First-principles data

| Crystal | Space group | System | Method | Result |
|---|---|---|---|---|
| ordered Ba0.5Sr0.5NiRuGe2 | C222 | - | MACE-MPA-0 (machine-learned potential) | Voigt–Reuss–Hill shear modulus 27.88 GPa; modulus of elasticity (Hill average) 71.93 GPa; ν (Hill average) 0.290; polycrystalline longitudinal sound velocity 3.718 km/s; shear sound speed (polycrystalline) 2.022 km/s; Debye temperature (elastic) 246.1 K |
| C3Si5 | R3m | uniaxial [0001] strain of +2%, laterally clamped | Tersoff (force field) | wavenumber of the lowest-lying optical phonon at the Brillouin zone centre (negative if imaginary) 129.3 cm^-1 |